According to r2SCAN+D3(BJ), 4H-GaSe (+1% uniaxial strain along [11-20]) has an a of 3.757 Å, a density of 5.014 g/cm³, an average nearest-neighbour interatomic distance of 2.443 Å, a minimum first-shell distance around Se of 2.455 Å, a first-shell Se bond distance (max.) of 2.464 Å and an average Poisson strain of -0.187 %. When unstrained GaSe (hexagonal) is measured, the density is 5.03 g/cm³ (300 K). When unstrained GaSe (δ, P63mc) is measured, a = 3.755, c = 31.99 Å (single crystal, X-ray diffraction). At the DFT (PBE) level, CoNi2Fe in P4/mmm, No. 123 shows an a of 3.507 Å, a lattice parameter c of 3.608 Å, a density of 8.686 g/cm³ and an average nearest-neighbour interatomic distance of 2.480 Å. According to PBE+D3(BJ), ordered MoS1.5Se0.5 in Pmm2, No. 25 has an a of 3.179 Å, a unit-cell parameter b of 12.26 Å, a lattice parameter c of 5.503 Å, a density of 5.684 g/cm³ and an average nearest-neighbour interatomic distance of 2.419 Å. At the DFT (PBEsol) level, NbWC in P3m1 (-1% uniaxial strain along [11-20]) shows an a of 3.075 Å, a lattice parameter c of 4.769 Å, a density of 12.35 g/cm³, an average nearest-neighbour interatomic distance of 2.127 Å, a minimum first-shell distance around Nb of 2.161 Å and a first-shell Nb bond distance (max.) of 2.170 Å.